TiS3 [P2_1/m, No. 11], Co replacing Ti, 1 in 8 | SOGGA (remark: doubtful: the moment doesn't fit the electron count, so bands are partly filled on this k-mesh) | net spin moment of the cell: 0.769 μB | largest spin moment on one atom: 0.371 μB
CsO [Cmce, No. 64] | HSE12s | calculated band gap: 3.32 eV
Ru5Ir4 [I4/mmm], (100) surface, 4.0 Å film | r2SCAN meta-GGA | mean distance to the nearest neighbour: 2.509 Å | distance between the film's outermost nuclei: 2.485 Å | shortest distance between two atoms: 2.435 Å
Sn4K2SeS7 [P1, No. 1] | GGA-PBEsol | volume: 29.1 Å³ per atom